Formula, Symmetry, Case, Theory, Result
orthorhombic C10H6As4O4, Fmmm, -, r2SCAN+D3(BJ), largest H–ligand distance in the first coordination shell 1.076 Å
triclinic C18H16N2O4, P-1, at 1.5 gigapascals, r2SCAN+D3(BJ), largest H–ligand distance in the first coordination shell 1.087 Å; volume strain ε_V -8.108 %
monoclinic C2H6Zn, P2_1/c, at 3 gigapascals, HSE06+D3, largest H–ligand distance in the first coordination shell 1.092 Å; volume strain ε_V -19.75 %
C10H2Cl2O2S2, P21/c, at 8 GPa, r2SCAN+D3(BJ), largest H–ligand distance in the first coordination shell 1.074 Å; volume strain ε_V -22.27 %
C18H12N4, P-1, -1.5% biaxial strain in the (001) plane, HSE06+D3, largest H–ligand distance in the first coordination shell 1.093 Å
C10H14MgN4O8, P-1, +0.75% biaxial strain in the (001) plane, HSE06+D3, largest H–ligand distance in the first coordination shell 1.084 Å
triclinic C6H11NSe5, P1, -, HSE06+D3, largest H–ligand distance in the first coordination shell 1.493 Å
triclinic C20H10N4O2, P-1, at 3 gigapascals, r2SCAN+D3(BJ), largest H–ligand distance in the first coordination shell 1.083 Å; volume strain ε_V -11.57 %
naphthalene (C10H8), -, at 0.5 gigapascals, r2SCAN+D3(BJ), largest H–ligand distance in the first coordination shell 1.084 Å; volume strain ε_V -3.836 %
monoclinic C8H10, P2_1/c, at 3 gigapascals, HSE06+D3, largest H–ligand distance in the first coordination shell 1.091 Å; volume strain ε_V -16.23 %
triclinic C26H10F2N4S2, P-1, at 2 gigapascals, HSE06+D3, largest H–ligand distance in the first coordination shell 1.082 Å; volume strain ε_V -11.20 %
monoclinic C4H9N5, C2/c, -1% (001) biaxial strain, HSE06+D3, largest H–ligand distance in the first coordination shell 1.092 Å; perpendicular strain ε_⊥ along the (001) normal 1.081 %